- antiferrodistortive strontium titanate, osmium-on-titanium substitution, charge +1, spin 3/2, about C1 symmetry, nucleus: O with 1 Os at 1.95 Å, 1 Ti at 2.00 Å and 2 Sr at 2.69 to 2.78 Å, 1.95 Å from the atom with the most spin: DFT-HSE06 (remark: some of the distortion may be the host's own) principal ¹⁷O hyperfine value (smallest in size) 5.32 MHz, principal ¹⁷O hyperfine value (middle in size) -5.50 MHz, principal ¹⁷O hyperfine value (largest in size) -5.77 MHz, core-polarization part of the isotropic ¹⁷O hyperfine coupling 5.14 MHz
- indium gallium oxide (amorphous, 1 In per 5 Ga), O atom (bonded to 3 Ga; 3.03 Å from the defect) at an O vacancy holding one H (charge +1; as H on metal; the missing O was bonded to 3 Ga; nearest metals Ga at 1.9 Å, Ga at 2.2 Å, Ga at 2.5 Å, Ga at 3.4 Å and Ga at 3.4 Å): LAK on r²SCAN geometries (remark: such values missed their lab check; a learned potential made the glass; includes a lasting rearrangement of the glass) quadrupole coupling C_Q of ¹⁷O 4.60 MHz
- InP (F-43m) with C on 1.56% of the In sites (3.1×10²⁰ cm⁻³), periodic array of neutral dopants, at the undoped r2SCAN+rVV10 lattice, site symmetry 3m, no spin-orbit coupling: LAK on r²SCAN geometries (remark: not checked against measurements; another form is close in energy, and other methods may prefer it) computed mean energy of the minority-spin C p level in the gap (above the valence band edge) 1.41 eV, computed bottom of the minority-spin C p level in the gap (above the valence band edge) 1.39 eV, computed top of the minority-spin C p level in the gap (above the valence band edge) 1.44 eV, filling of the minority-spin C p level in the gap 0.0 %, share on C of the minority-spin C p level in the gap 29 %
- diamond cubic Si in Fd-3m, Bi on Si's site next to interstitial Si, net spin 1 μB at charge +2 and 0 μB at charge +1, in a metastable form at charge +2: DFT-HSE06 (remark: one charge is never the lowest (negative U); the pair isn't bound at some charges) transition level above valence band (+2/+1) 0.09 eV, transition level below conduction band (+2/+1) 1.05 eV
- amorphous InGaZnO4 with 6.9 OH/nm², band of the Si-O stretch of O bonded to Ga and Si (mixed with the Ga-O stretch of O bonded to Ga and Si; one mode per cell) at the reacting site before the step O-H* + O-SiMe2(NMe2)* → (O)2SiMe2* + HNMe2 (earlier: SiMe2(NMe2)2 binds at O-H and loses NMe2 as HNMe2), computational cell 1.2 nm² in area: r²SCAN+rVV10 (remark: one small patch, and a learned potential made the glass) mean length of the stretching bonds 1.624 Å, Cartesian force constant between the bond's two atoms (along the bond) 26.6 eV/Å², share of the named motion in the band 64 %
- iridium oxide (IrO2) in P42/mnm, rutile-type lattice, shear plane (110), shear direction [001], with relaxation of all other stresses: DFT-r2SCAN volume change (at 21% shear strain) 0.0 %, volume change (at 24.5% shear strain) 0.2 %, volume change (at 28% shear strain) 0.6 %
- Ni in Fm-3m, free-standing 0.56 nm diameter [111] nanowire, 14 atoms per repeat, 300 K, current along the wire: r²SCAN on rescaled PBEsol geometries (remark: not checked against measurements; a lower magnetic state may have been missed; very sensitive to the Fermi level) ballistic conductance (Fermi level shifted by -0.2 eV) 1.69 G₀, ballistic conductance (Fermi level shifted by -0.1 eV) 1.40 G₀, ballistic conductance (Fermi level shifted by +0.1 eV) 3.02 G₀, ballistic conductance (Fermi level shifted by +0.2 eV) 3.05 G₀
- H-passivated 4H-SiC(0001), one H per surface Si, after H→Cl exchange of 9.2 atoms per nm², periodic surface cell, 0.98 nm² in area: r²SCAN+rVV10 (remark: a rebuilt layer, which a real surface needn't reach; on the hexagonally stacked one of this polytype's two terraces) mean Bader charge before the modification (surface Si bonded to 1 Cl of the added atoms) 2.87 e, mean Bader charge after the modification (surface Si bonded to 1 Cl of the added atoms) 2.92 e, mean length of the intact back bonds to C before the modification (surface Si bonded to 1 Cl of the added atoms) 1.879 Å, mean length of the intact back bonds to C after the modification (surface Si bonded to 1 Cl of the added atoms) 1.876 Å